Computed values

Crystal, Space group, Case, Functional, Remark, Result
α-cristobalite SiO₂(101) with 4.9 Q³ silanols/nm², -, "N atom (in NH2; bonded to 2 H, and to O of the surface; accepting an H bond from O, donating an H bond to O) of reacted NH (turned into NH2 (with H from the slab, on O)), θ = 0.61 nm⁻²", r²SCAN ΔSCF on r²SCAN+rVV10 geometries, not checked against measurements; other products may be lower, core-level N 1s binding-energy shift (relative to N bonded to 3 H in gaseous NH3) 1.33 eV; initial-state part of the N 1s shift (relative to N bonded to 3 H in gaseous NH3) 3.03 eV; final-state (screening) part of the N 1s shift (relative to N bonded to 3 H in gaseous NH3) -1.70 eV
fcc copper, -, "W–vacancy pair moving on the Cu sublattice, path: the lowest for long-range travel", PBEsol, a rival form or path lies close; this method missed its lab check, migration volume (positive if pressure raises the barrier) -1.1 Å³; slope of the migration barrier with tensile biaxial strain in the (111) plane (minimum over orientations) -16 meV/%; slope of the migration barrier with tensile biaxial strain in the (111) plane (maximum over orientations) 45 meV/%; slope of the migration barrier with tensile strain under uniaxial stress along [100] (minimum over orientations) -81 meV/%; slope of the migration barrier with tensile strain under uniaxial stress along [100] (maximum over orientations) 43 meV/%
monoclinic hafnia, -, "interstitial Cu, charge +2, spin 1/2, about Ci symmetry, nucleus: Hf with 7 O at 2.02 to 2.29 Å, 3.29 Å from the atom with the most spin, mean of 2 alike", DD-PBE0 on HSE06 geometries, hardly checked against measurements for such a metal; the isotropic part lacks core polarization, isotropic ¹⁷⁷Hf hyperfine coupling a -1.89 MHz; axial ¹⁷⁷Hf hyperfine coupling b (A∥ = a + 2b) 0.07 MHz
a-C:H network whose H atomic fraction is 36% (represented by C₉₆H₅₄), -, "one HCl molecule, static geometry at the minimum-energy site of one simulation cell, centre 2.35 Å from the closest atom of the guest-free glass, closest contact H···H = 2.25 Å", r²SCAN+rVV10, "the glass is a bond-switching model; for the intact gas, which may also react with the glass", harmonic wavenumber of the guest with the glass held still (highest mode) 2400 cm-1; harmonic wavenumber of the guest with the glass held still (2nd highest mode) 600 cm-1; harmonic wavenumber of the guest with the glass held still (3rd highest mode) 430 cm-1; harmonic wavenumber of the guest with the glass held still (4th highest mode) 170 cm-1; harmonic wavenumber of the guest with the glass held still (5th highest mode) 130 cm-1; harmonic wavenumber of the guest with the glass held still (6th highest mode) 70 cm-1
"Si(OH)₃–GeH₃ + H2O (aqueous Si–Ge cleavage, SiGe cluster model)", -, "associative pathway in pure water, 3 extra explicit H2O", r²SCAN-D4/SMD//B3LYP-D4, this method missed its lab check; the change with temperature is unreliable; ωB97M-V's barriers for Ge and SiGe are far above those from measured etch rates, "log10 of the Eyring rate per bond in s⁻¹ (80 °C, in pure water) 1.1; log10 of the Eyring rate per bond in s⁻¹ (160 °C, in pure water) 1.6"
tantalum hemicarbide (Ta₂C), #164, substitutional Ag on the C site, r2SCAN, not checked against measurements, solution energy (against bulk Ag and diamond) 9.24 eV
amorphous phase of InGaZnO₄ (3 K/ps quench), -, "O atom (bonded to 2 In, 1 Ga and 1 Zn; 2.53 Å from the defect) at an O vacancy (charge 0; the missing O was bonded to 1 In, 1 Ga and 2 Zn; nearest metals In at 1.5 Å, Ga at 1.8 Å, Zn at 2.2 Å, Zn at 2.7 Å and Ga at 3.5 Å)", r2SCAN, such values missed their lab check; a learned potential made the glass; includes a lasting rearrangement of the glass, quadrupole coupling C_Q of ¹⁷O -2.67 MHz; field-gradient asymmetry η 0.63
"amorphous mixed oxide of indium, gallium and zinc in the atomic proportions 1:4:1", -, "O atom (bonded to 4 Ga at 1.93 to 2.16 Å), quenched, defect-free, sample ID 2", r2SCAN, such values missed their lab check; a learned potential made the glass, quadrupole coupling C_Q of ¹⁷O -2.89 MHz; field-gradient asymmetry η 0.18
single gas-phase pair of neutral P and Sr atoms, -, "lowest electronic state obtained, classical binary collision, repulsive part of the potential only, energy in the centre-of-mass frame", scalar-relativistic r²SCAN, not checked against measurements, momentum-transfer cross section (at 100 eV) 4.03 Å²; momentum-transfer cross section (at 300 eV) 2.34 Å²; momentum-transfer cross section (at 1000 eV) 1.11 Å²; momentum-transfer cross section (at 3000 eV) 0.521 Å²
diamond-cubic germanium, #227, "substitutional N dopant, lowest-energy configuration for each charge state", DD-r²SCAN, -, isotropic principal value of the elastic dipole (positive if it expands the crystal) (charge 0) -10.1 eV
IrCl adsorbed on Ir(111) with an O precoverage of 9.7 nm⁻², -, slab cell with a surface area of 1.03 nm², rev-vdW-DF2, "this method missed its lab check on clean surfaces; the layer rearranges into a higher form than its reference, and a lower one may exist; the search may have missed a lower arrangement of the layer", "formation energy (against Ir(s), HCl(g) and H2(g)) 0.33 eV; change in adsorption energy from the clean surface (positive if weaker) 0.31 eV"
1L-GeSe in the SnS-type phase, -, "biaxial strain ε = -1%, relaxation started from a polar configuration", LDA, not checked against measurements, valence band maximum relative to the vacuum above -4.239 eV; conduction band minimum relative to the vacuum above -3.600 eV
CF₂I⁻(g) → CF₂(g) + I⁻(g), -, -, ωB97M-V//ωB97X-D3(BJ), not checked against measurements, dissociation energy at 0 K 0.25 eV
rutile TiO2 with 1 Be for Ti and 2 Ta for Ti in 16 formula units, -, "lowest arrangement found, stress-free, space group Cm", r²SCAN+rVV10, not checked against measurements; the rutile cell is partly reconstructed; the rutile cell can't hold a distortion that may lower it, share of O in the valence band edge 0.97; share of Ti in the conduction band edge 0.95; share of O in the conduction band edge 0.05
β-silicon nitride, -, "Si self-interstitial, spin magnetic moments of 0 and 1 μB in charge states 0 and -1, respectively", r2SCAN, the spin is unsure; a lower electronic state was found; one vibration describes it poorly; such values missed their lab check, "Huang Rhys factor (charge 0, from the geometry of charge -1) 32; effective phonon energy (charge 0, along the 0/-1 configuration coordinate) 34 meV; Huang Rhys factor (charge -1, from the geometry of charge 0) 44; effective phonon energy (charge -1, along the 0/-1 configuration coordinate) 29 meV; emission width at 0 K (hole capture at charge -1) 0.42 eV"
N-for-O substitution in amorphous In-Ga oxide with 1 In to every 2 Ga, -, "mean of 5 sites, defect anion surrounded by 2 In and 2 Ga, Fermi energy at the conduction band edge, with respect to 1/2 N₂ and 1/2 O₂", HSE06, "a learned potential made the glass; not checked against measurements, and a related check on crystals missed", formation energy (charge -1) 3.47 eV
gas-phase reaction SnH3(NiPr2) → SnH4 + iPrN=CMe2, -, -, ωB97M(2)//PBE0-D3(BJ), not checked against measurements, activation enthalpy at 298 K (one step) 243.1 kJ/mol
"hydroxylated monoclinic ZrO2(-111), with 2.3 terminal OH, 2.3 bridging OH and 2.3 H2O per nm²", -, -, HSE06//r²SCAN+rVV10, "a thin slab's edges, which may be those of its other face", valence band maximum relative to the vacuum level -7.36 eV; conduction band minimum relative to the vacuum level -1.85 eV
oxygen vacancy near the a-Al₂O₃/a-InGaZn₄O₇ interface, -, "0.2 Å into the amorphous InGaZn4O7 from interface 2, total charge +1, reaction: H in the O vacancy → the vacancy + H on a nearby anion", HISS + transition-state theory with a kT/h prefactor, one path at one site in one model; may include a change elsewhere in the stack; the end differs between HSE06 and r2SCAN; not checked against measurements, log10 of the zero-point-corrected reverse rate per second (at 125 °C) -12.2; log10 of the zero-point-corrected reverse rate per second (at 400 °C) -1.7
clean Mo(110) surface, -, "reaction Hf(NMe2)4 → C8H23HfN4* + H* (by C-H scission; Hf(NMe2)4 = tetrakis(dimethylamido)hafnium) at a full inhibitor layer of trimethoxy(propyl)silane (bound by Si(nPr)(OMe)3 → SiC5H13O2* + CH2O* + ½ H2; 2.0 per nm²), in-plane cell area 1.54 nm²", r²SCAN+rVV10, "not checked against measurements; the inhibitors move aside, over an unknown barrier", "transition-state energy (relative to the separated reactants) 0.32 eV; activation barrier (from the adsorbed state) 1.10 eV; shift of the transition-state energy by the inhibitor (inhibited less uninhibited surface, each at its best site) 3.56 eV; reaction energy (from the separated reactants to the adsorbed products) -0.82 eV"
In₂O₃ in the amorphous phase, -, "In atom (bonded to 5 O at 2.03 to 2.40 Å), quenched, defect-free, sample ID 4", LAK on r²SCAN geometries, "such values missed their lab check, which had only other elements; a learned potential made the glass; the sign means little, as η is near 1", quadrupole coupling C_Q of ¹¹⁵In -304 MHz
2H-tungsten diselenide, -, substitutional Cr on the W site, r²SCAN+rVV10, -, "unpaired electrons (charge -1) 1; local moment on the Cr atom (charge -1, in its PAW sphere) 1.84 μB"
gaseous WOBr3, -, name: tribromooxotungsten, ωB97M-V//ωB97X-D3(BJ), -, change in the cation's energy on relaxing from the neutral's geometry -0.38 eV; change in the anion's energy on relaxing from the neutral's geometry -0.37 eV
reaction 3 Ir(CH2CHCH2)(CO)3(g) + 5/2 Si2H6(g) → Ir3Si5(s) + 3 CH3CHCH2(g) + 9 CO(g) + 6 H2(g), -, -, rev-vdW-DF2, "this method missed its lab check, putting depositions too far uphill", electronic reaction energy -1.93 eV; reaction free energy with each gas at 1 bar (200 °C) -9.88 eV; reaction free energy with each gas at 1 bar (300 °C) -11.43 eV; reaction free energy with each gas at 1 bar (400 °C) -12.95 eV
electron-impact ion-pair formation from gas-phase Cu(CO) giving CO⁺ + Cu⁻, -, -, ωB97M-V//ωB97X-D3(BJ), not checked against measurements, thermochemical threshold energy at 0 K 13.45 eV
the gas-phase dissociative electron attachment e⁻ + C5F12 → CF3CFCF2CF2CF3 + F⁻, -, parent molecule: perfluoropentane, ωB97M-V//ωB97X-D3(BJ), not checked against measurements, thermochemical threshold energy at 0 K 1.58 eV
gas-phase EI fragmentation pathway GeH₃I + e⁻ → GeH₂I + H⁺ + 2e⁻, -, -, PBE0-D3(BJ)//ωB97X-D3(BJ), not checked against measurements, thermochemical threshold energy at 0 K 16.93 eV
gaseous ZrEtCl, -, name: chloro(ethyl)zirconium, ωB97M-V//ωB97X-D3(BJ), not checked against measurements; a ground state's spin is unsure, vertical ionization energy 6.38 eV; adiabatic ionization energy 6.28 eV; vertical electron affinity 0.73 eV; adiabatic electron affinity 0.88 eV
clean Co(0001) surface, -, "full inhibitor layer of (dimethylamino)trimethylsilane (bound by SiMe3(NMe2) → SiC5H14N* + ½ H2), 1.47 nm² supercell, coverage of 2.0 molecules/nm²", r²SCAN+rVV10, -, diameter of the widest opening once the most weakly held molecule is removed 6.4 Å; fraction of the surface covered by the molecules' van der Waals spheres 0.81; diameter of the widest opening 2.8 Å; mean height of the molecules' top atoms above the surface 5.9 Å
gas-phase dipolar dissociation e⁻ + TaI → Ta⁺ + I⁻ + e⁻, -, -, CCSD(T)//ωB97X-D3(BJ), not checked against measurements; a ground state's spin is unsure; an atom's spin-orbit lowering may be too small, thermochemical threshold energy at 0 K 6.99 eV
gas-phase ion-pair formation e⁻ + Rh(C5Me5)(C2H4) → Rh(C5Me5)⁻ + C2H4⁺ + e⁻, -, -, PBE0-D3(BJ)//ωB97X-D3(BJ), not checked against measurements, thermochemical threshold energy at 0 K 11.71 eV
periodic bulk crystal of MgCl₂, R-3m, etch reaction MgCl2(s) + 2 CH4(g) → Mg(CH3)2(g) + 2 HCl(g), rev-vdW-DF2//r²SCAN+rVV10, only r2SCAN+rVV10 has a lab check's verdict, overall reaction energy per atom removed 6.81 eV